monoclinic Pt3S2Se4 [No. 12], neutral point defect S(i), 27-atom cell, μi = μi(pure element); DFT-PBEsol; formation energy E_f: 2.73 eV